crystal	symmetry	method	result
Nb4Pt	Fmmm	PET-OMAD-S (machine-learned potential)	Voigt–Reuss–Hill shear modulus 48.03 GPa; Hill-averaged Young's modulus 132.1 GPa; VRH Poisson's ratio 0.375; polycrystalline longitudinal sound velocity 4.654 km/s; speed of sound (shear waves, polycrystal) 2.081 km/s; θD^el 272.0 K
trigonal Ga2Al4P3As3	P3m1	PET-OMAD-S (machine-learned potential)	Voigt–Reuss–Hill shear modulus 38.49 GPa; Hill-averaged Young's modulus 98.03 GPa; C11 128.7 GPa; C12 52.40 GPa; C13 34.10 GPa; C33 150.4 GPa
orthorhombic Cu2SnSSe2	Cmc21	MACE-MPA-0 (machine-learned potential)	Voigt–Reuss–Hill shear modulus 18.74 GPa; Hill-averaged Young's modulus 50.32 GPa; VRH Poisson's ratio 0.343; polycrystalline longitudinal sound velocity 3.845 km/s; speed of sound (shear waves, polycrystal) 1.881 km/s; θD^el 221.9 K
BaSeWO6	P3	PET-OMAD-S+D3(BJ) (machine-learned potential)	Voigt–Reuss–Hill shear modulus 21.87 GPa; Hill-averaged Young's modulus 57.28 GPa; C11 107.3 GPa; C12 62.97 GPa; C13 36.11 GPa; C33 42.29 GPa